Simulation summary

One impact of a neutral 25 eV Kr atom on amorphous SiO2 bearing F, in a rearranged configuration (incident along the normal, on a line that passes 0.56 Å from F 1.4 Å below the top and 0.92 Å from Si 2.3 Å below the top, slab at 0 K) was studied in DFT (r2SCAN) (remark: not checked against measurements; the slab is thin for this impact; one trajectory, not a mean; a learned potential made the glass), where its E(relaxed slab) + E(departed species at rest) − E(initial slab) − E(free projectile) equals 3.90 eV. the reaction AlH3(N(CH3)3)* → AlH3* + N(CH3)3* on Al/Ni-terminated NiAl(110) precovered with 2.1 PF3 per nm² (0.94 nm² cell) was studied in rev-vdW-DF2 (remark: this method missed its lab check on clean surfaces' barriers; only an estimate, as no saddle converged), where its reaction barrier measured from the adsorbed reactant equals 0.88 eV and its transition-state energy relative to the gas-phase reactant equals -1.24 eV. Ga-doped Zn2SnO4 (P4122), 6.25% Ga_Zn, 1.5×10²¹ cm⁻³ (periodic array of neutral dopants, site beside 6 O, at the undoped r2SCAN lattice, site symmetry 2, no spin-orbit coupling) was studied in LAK on r2SCAN geometries (remark: the same calculation in HSE06 missed its lab check; another form is close in energy, and other methods may prefer it), where its m*_opt ∥ c (undoped host, rigid bands, same n) equals 0.460 m₀ and its basal-plane (⊥ c) electron conductivity mass of the pristine host under equivalent rigid-band n-type doping equals 0.470 m₀. A Co_Si center in NbSi2 (space group P6222) was studied in PBEsol on r2SCAN geometries (remark: not checked against measurements), where its heat of solution of cobalt (references: bulk Co and bulk Si) equals 1.59 eV. Within binary-encounter-Bethe (BEB) theory on Hartree-Fock orbitals with an ωB97M-V threshold, gaseous AlEtCl2 (name: dichloro(ethyl)aluminium) (remark: this method missed its lab check) is found to have a peak electron-impact TICS of 14.1 Å². Within hybrid DFT (HSE06), Pca2₁ HfO2 with Sc on 9.38% and V on 9.38% of the cation sites (stress-free, one quasi-random Hf26Sc3V3O64 cell, single domain, axis 1 the long one and 3 along the polarization as counted from fluorite) (remark: not checked against measurements) is found to have an elastic tensor component C11 of 287 GPa, an elastic tensor component C22 of 361 GPa, an elastic tensor component C33 of 373 GPa, an elastic tensor component C23 of 122 GPa, an elastic tensor component C13 of 73 GPa and an elastic tensor component C12 of 104 GPa. the dissociation of adsorbed SiH2I2 into adsorbed SiHI2 and H on the Si-terminated C54-TiSi2(111) surface precovered with 4.4 CH3CH(CH3)O/nm² (1.36 nm² cell) was studied in RPBE//rev-vdW-DF2 (remark: the surface itself rearranges; the layer rearranges into a higher form than its reference, and a lower one may exist; the layer has a lower arrangement that the search missed; counts from the reactant's rearranged layer; the top may be too high, as its layer is in a higher form than the reactant's; the search may have missed a lower arrangement of the layer), where its ETS − E(separately adsorbed products) equals 1.19 eV. A Ga atom (neighbours O at 1.88, 1.94, 1.98 and 2.04 Å; H at 1.67 Å; nearest metal In at 3.17 Å; 1.67 Å from the defect) at an O vacancy holding one H (charge -1; as H on metal; the missing O was bonded to 3 In and 1 Ga; nearest metals In at 1.9 Å, Ga at 2.1 Å, In at 2.1 Å, In at 2.6 Å and In at 3.3 Å) in indium gallium oxide (amorphous, 2 In per 1 Ga) was studied in DFT (r2SCAN) (remark: not checked against measurements; a learned potential made the glass; the structure isn't a minimum in HSE06; it may ionize in a larger cell; metals trap two of the electrons, and in HSE06 such forms are almost never as stable as charge +1; without the cell's charged background, about 0.2 eV higher per unit of positive charge; with the core hole its sign may differ), where its initial-state ΔBE(Ga 1s) vs. the Ga mean in the defect-free film equals 0.20 eV and its initial-state ΔBE(Ga 1s) vs. the same atom without the defect equals -0.06 eV. the gas-phase reaction [AlMeCl2]2 → 2 AlMeCl2 was studied in a collision-limit estimate on r2SCAN-D4//PBE0-D3(BJ) (remark: not checked against measurements), where its common logarithm of an upper bound on the high-pressure-limit rate constant in s⁻¹ at 200 °C equals 5.3, its common logarithm of an upper bound on the high-pressure-limit rate constant in s⁻¹ at 300 °C equals 7.8 and its common logarithm of an upper bound on the high-pressure-limit rate constant in s⁻¹ at 400 °C equals 9.5. rutile GeO2:Zr (P42/mnm) with Zr_Ge on 6.25% of Ge sites, 2.2×10²¹ cm⁻³ (periodic array of neutral dopants, at the undoped r2SCAN lattice, no spin-orbit coupling) was studied in HSE06 on r2SCAN geometries (remark: not checked against measurements), where its dopant-induced VB edge shift (host-core reference) equals -0.007 eV, its unfolded weight at the valence band edge Ev equals 98 %, its projection of the VBM state onto Zr equals 0.1 %, its CBM shift upon doping, with host-core alignment equals 0.327 eV, its spectral weight retained by the conduction band edge equals 88 % and its Zr-projected weight of the conduction-band edge equals 0.5 %. A Ru_i center in zinc-blende CdTe (in the growth that favours it most, with chemical potentials relative to the elements of 0 eV for Ru) was studied in r2SCAN+rVV10 with HSE06 band edges (remark: a lower state may be missing; not checked against measurements), where its formation energy (EF = Eg/2) equals 3.15 eV. [Bi(NH3)3(H2O)5]³⁺ + NH3 ⇌ [Bi(NH3)4(H2O)4]³⁺ + H2O in water was studied in PBE0-D3(BJ)/SMD//B3LYP-D4 with no outer waters (remark: the same calculation in ωB97M-V/SMD missed its lab check; the method's mean absolute error on like measurements is 10.0 log units), where its common logarithm of the equilibrium binding constant at 25 °C equals 4.6.